Computed values

ZrCo2Si2 [I4/mmm, tetragonal] ((100) surface orientation, in-plane transport direction orthogonal to [010], no grain boundaries, purely diffuse surface scattering) was studied in r²SCAN + a Boltzmann size-effect model (remark: not checked against measurements; its bulk resistivity comes from a calculation that missed its lab check), where its square-wire resistivity at 295 K (5 nm wide) equals 20.7 μΩ cm, its square-wire resistivity at 295 K (10 nm wide) equals 14.2 μΩ cm and its square-wire resistivity at 295 K (20 nm wide) equals 10.7 μΩ cm.

Within r²SCAN + a Boltzmann size-effect model, B2 ScRu [Pm-3m, cubic] ((001) surface orientation, in-plane transport direction orthogonal to [100], no grain boundaries, purely diffuse surface scattering) (remark: not checked against measurements; its bulk resistivity comes from a calculation that missed its lab check) is found to have a square-wire resistivity at 295 K (5 nm wide) of 14.5 μΩ cm, a square-wire resistivity at 295 K (10 nm wide) of 10.6 μΩ cm and a square-wire resistivity at 295 K (20 nm wide) of 8.58 μΩ cm.

LuOs2Si2 [I4/mmm, tetragonal] ((111) surface orientation, [1-10] transport direction, no grain boundaries, purely diffuse surface scattering) was studied in r²SCAN + a Boltzmann size-effect model (remark: not checked against measurements; its bulk resistivity comes from a calculation that missed its lab check), where its square-wire resistivity at 295 K (5 nm wide) equals 39.7 μΩ cm, its square-wire resistivity at 295 K (10 nm wide) equals 30.7 μΩ cm and its square-wire resistivity at 295 K (20 nm wide) equals 26.0 μΩ cm.

Nb [Im-3m] ((001) top surface, current in that plane and perpendicular to [100], single crystal with fully diffuse surfaces) was studied in r²SCAN + a Boltzmann size-effect model (remark: not checked against measurements; the phonons aren't converged), where its square-wire resistivity at 295 K (5 nm wide) equals 28.6 μΩ cm, its square-wire resistivity at 295 K (10 nm wide) equals 23.9 μΩ cm and its square-wire resistivity at 295 K (20 nm wide) equals 21.6 μΩ cm.

Within r²SCAN + a Boltzmann size-effect model, LiRuGa2 [Fm-3m, cubic] ((110) surface orientation, in-plane transport direction orthogonal to [1-10], no grain boundaries, purely diffuse surface scattering) (remark: not checked against measurements; its bulk resistivity comes from a calculation that missed its lab check) is found to have a square-wire resistivity at 295 K (5 nm wide) of 41.9 μΩ cm, a square-wire resistivity at 295 K (10 nm wide) of 32.3 μΩ cm and a square-wire resistivity at 295 K (20 nm wide) of 27.5 μΩ cm.

Within r²SCAN + spin-orbit coupling + a Boltzmann size-effect model, NiAs-type RhTe (single-crystalline, specularity parameter p = 0, average over crystal orientations) (remark: not checked against measurements; its bulk resistivity comes from a calculation that missed its lab check) is found to have a square-wire resistivity at 295 K (5 nm wide) of 50.9 μΩ cm, a square-wire resistivity at 295 K (10 nm wide) of 39.0 μΩ cm, a square-wire resistivity at 295 K (20 nm wide) of 33.3 μΩ cm and a square-wire resistivity at 295 K (50 nm wide) of 30.1 μΩ cm.

Within r²SCAN + a Boltzmann size-effect model, W2CoB2 [Immm, orthorhombic] ((100) surface orientation, [010] transport direction, no grain boundaries, purely diffuse surface scattering) (remark: not checked against measurements; its bulk resistivity comes from a calculation that missed its lab check) is found to have a square-wire resistivity at 295 K (5 nm wide) of 27.1 μΩ cm, a square-wire resistivity at 295 K (10 nm wide) of 20.0 μΩ cm and a square-wire resistivity at 295 K (20 nm wide) of 16.5 μΩ cm.

L21 ScCu2In ((110) surface orientation, in-plane transport direction orthogonal to [1-10], no grain boundaries, purely diffuse surface scattering) was studied in r²SCAN + a Boltzmann size-effect model (remark: not checked against measurements; its bulk resistivity comes from a calculation that missed its lab check), where its square-wire resistivity at 295 K (5 nm wide) equals 30.9 μΩ cm, its square-wire resistivity at 295 K (10 nm wide) equals 22.8 μΩ cm and its square-wire resistivity at 295 K (20 nm wide) equals 18.4 μΩ cm.